Calculated properties

| formula | space group | system | functional | remark | ²⁹Si principal hyperfine coupling constant (smallest in magnitude) [MHz] | intermediate-magnitude principal value of the ²⁹Si hyperfine tensor [MHz] | ²⁹Si HF tensor principal value A<sub>ii</sub> (largest in magnitude) [MHz] |
|---|---|---|---|---|---|---|---|
| 4H-CSi | P6<sub>3</sub>mc, #186 | carbon–silicon divacancy (V<sub>C</sub>–V<sub>Si</sub>), 4H polytype, charge +1, spin 3/2, on the hexagonal site of C and the hexagonal site of Si, about C3v symmetry, nucleus: Si with 3 C at 1.86 to 1.87 Å, 3.27 Å from the atom with the most spin, mean of 3 alike | HSE06 | a state with opposed spins is lower; not HSE06's ground state; the isotropic part lacks core polarization | -0.62 | -0.94 | -1.89 |
| β-N<sub>4</sub>Si<sub>3</sub> | - | Al-O pair (Al<sub>Si</sub>–O<sub>i</sub>), charge +1, spin 1, about C1 symmetry, nucleus: Si with 4 N at 1.71 to 1.78 Å, 1.78 Å from the atom with the most spin | HSE06 | the isotropic part lacks core polarization | 11.4 | 11.9 | 12.1 |
| diamond cubic Si | Fd-3m | Zn on Si's site next to interstitial O, charge -1, spin 1/2, about Cs symmetry, nucleus: Si with 4 Si at 2.32 to 2.37 Å, 2.32 Å from the atom with the most spin, mean of 2 alike | HSE06 | the isotropic part lacks core polarization | -18.5 | -19.9 | -29.1 |
| α-quartz O<sub>2</sub>Si | P3<sub>2</sub>21, #154 | N at an interstitial site (N<sub>i</sub>), charge -2, spin 1/2, about C1 symmetry, nucleus: Si with 4 O at 1.68 to 1.76 Å and 1 N at 1.73 Å, 1.73 Å from the atom with the most spin | HSE06 | this charge is never the stable one; the isotropic part lacks core polarization | 27.0 | 36.7 | 39.8 |